LaZn₃O₄ (Pm-3n) by hybrid DFT (HSE06) → Poisson's ratio (Hill average) 0.351, longitudinal speed of sound in a polycrystal 5.539 km/s, transverse speed of sound in a polycrystal 2.656 km/s, elastic Debye temperature 381.6 K
KLaS₂ (R-3m) by DSH → calculated smallest direct gap 4.607 eV
AgAu4SbSn2 (Pmm2) by DFT (r2SCAN) → volume 22.5 Å³ per atom
CaHgAs (C2/m) by SCAN (remark: doubtful: it includes the strain energy of another functional's geometry) → formation energy -0.79 eV per atom
HfZrO4 (Cmmm), +0.75% shear strain between [100] and [001] by HSE06+BSE → binding energy of the lowest direct exciton 0.449 eV, refractive index at 589 nm with excitons 2.213
V₂Sn₃Se₁₀ (C2/m) by HSE06+D3(BJ) → net magnetic moment 0.13 μB per atom
PtCu₃Al (Imm2), shear strain of +2.25% between the [001] and [100] directions by DFT (r2SCAN) → density of states within about 0.2 eV of the Fermi level 0.296 states/eV per atom, energy relative to the unstrained cell 1.044 meV/atom, shear stress 1.168 GPa
BaFe4O7 (P63/m), +1.5% uniaxial strain along [1-100] by HSE12 (remark: not the ground state) → largest spin moment on one atom 4.253 μB
Zn₃Al₂S₅Se (R3), under biaxial strain of +1% in the (0001) plane by DFT (PBEsol) → calculated band gap 2.22 eV
Fe₂PtCo₂Ni₂ (C2/m) by MACE-MPA-0 (machine-learned potential) → bulk modulus 197 GPa
Cs₃RbO₂ (P-4m2) by optB88-vdW → mean electron effective mass 0.34 electron masses
BaHSeI (P6₃mc) by MS-B86bl → volume 38.3 Å³ per atom
Ag₃Mn₃VSe₈ (R-3m) by DFT (r2SCAN) → density of states within about 0.4 eV of the Fermi level 0.371 states/eV per atom, spin polarisation near the Fermi level 91.73 %, shear modulus (Hill average) 16.70 GPa, Young's modulus (Hill average) 45.97 GPa, elastic constant C11 99.02 GPa, elastic constant C12 44.00 GPa
W4Ir3RhCo2 (C2) by MACE-MPA-0 (machine-learned potential) → shear modulus (Hill average) 127.4 GPa, Young's modulus (Hill average) 331.4 GPa, Poisson's ratio (Hill average) 0.301, longitudinal speed of sound in a polycrystal 5.003 km/s, transverse speed of sound in a polycrystal 2.672 km/s, elastic Debye temperature 366.4 K
Hg₂SeTe (C2) by hybrid DFT (HSE06) (remark: doubtful: it includes the strain energy of another functional's geometry) → energy relative to the I-42m order 1.151 meV/atom
NaNi2In2 (C2/m), on the lattice of SrNi2In2 by hybrid DFT (HSE06) → bulk modulus 35 GPa
Ba₂SnZr₃O₉ (P4/mmm), in the unit cell of Pb₂SnZr₃O₉ by DFT (r2SCAN) → mean distance to the nearest neighbour 2.245 Å, mean distance from the Ba site to its 12 nearest neighbours 2.946 Å
Sc₂MnIr₃ (P-3m1) by PET-OMat-S (machine-learned potential) → shear modulus (Hill average) 79.08 GPa, Young's modulus (Hill average) 205.0 GPa, elastic constant C11 281.6 GPa, elastic constant C12 114.8 GPa, elastic constant C13 104.0 GPa, elastic constant C33 297.5 GPa
Mo3PtB4 (Pmmm), +0.5% uniaxial strain along [100] by DFT (r2SCAN) → lattice constant a 3.084 Å, lattice constant b 3.189 Å, lattice constant c 8.487 Å, density 10.47 g/cm³, mean distance to the nearest neighbour 2.070 Å, shortest distance from Pt to its first shell of neighbours 2.364 Å
MnRh₃Ga₂ (P-3m1), AFM ↑↑↓↓ by DFT (PBEsol) → mean distance to the nearest neighbour 2.566 Å
Fe2CoPd3 (P2/m) by WC → net magnetic moment 1.49 μB per atom
Mo4Co3Ir (Pmm2), at 6 GPa by DFT (PBEsol) → calculated band gap 0.00 eV
MnIr₂Sn₄ (R-3m) by hybrid DFT (HSE06) (remark: not the ground state; doubtful: it relaxed to a cell whose proportions differ from the given one's by over 8%) → calculated band gap 0.00 eV
Pt₅Zn₃ (Cmmm) by MACE-MPA-0 (machine-learned potential) (remark: without LO-TO splitting) → highest zone-center phonon frequency 194 cm⁻¹